Computed values

shorted metal-ferroelectric-metal structure of Pca2_1 ZrO₂(001) with W(110) as top and bottom electrodes, 8 cation planes thick, bcc W strained to fit the film, abrupt single-domain model, polarization counted from cubic fluorite, with 1/2 H added for each outermost cation at its top interface
functional: LDA on r2SCAN+rVV10 geometries
remark: not checked against measurements
ferroelectric modulation of the two-interface mean electron barrier (P↑ minus P↓): -0.08 eV
energy difference between the two polarisation directions (upward minus downward): -0.10 J/m²

shorted FeCAP made of (001)-oriented Pca21 Hf₀.₅Zr₀.₅O₂ and (111)-oriented, titanium-terminated TiN electrodes, 8 cation planes thick, ordered alloy, rock-salt TiN strained to fit the film, abrupt single-domain model, polarization counted from cubic fluorite, with Ta in place of the metal of the electrode's first plane at its top interface
functional: LDA on r2SCAN+rVV10 geometries
remark: not checked against measurements
ferroelectric modulation of the two-interface mean electron barrier (P↑ minus P↓): 0.36 eV
energy difference between the two polarisation directions (upward minus downward): -0.10 J/m²

polar tetragonal (P4mm) BaTiO₃(001) slab between the (001) faces of two short-circuited platinum electrodes, 17 cation planes thick, ending in BaO, fcc Pt strained to fit the film, abrupt single-domain model, with Sr in place of all the outermost cations at its top interface
functional: r2SCAN+rVV10
remark: not checked against measurements
ferroelectric modulation of the two-interface mean electron barrier (P↑ minus P↓): -0.40 eV
energy difference between the two polarisation directions (upward minus downward): 0.41 J/m²
top-electrode bias that makes the up and down polarization states degenerate, to first order: -0.58 V

a shorted capacitor of wurtzite Al0.67Sc0.33N (0001) on Pt(111) and under Au(111), 8 cation planes thick, ordered alloy with zigzag chains of the rarer cation, fcc Pt and fcc Au strained to fit the film, abrupt single-domain model
functional: LDA on r2SCAN+rVV10 geometries
remark: not checked against measurements
ferroelectric modulation of the two-interface mean electron barrier (P↑ minus P↓): -0.54 eV
energy difference between the two polarisation directions (upward minus downward): -0.21 J/m²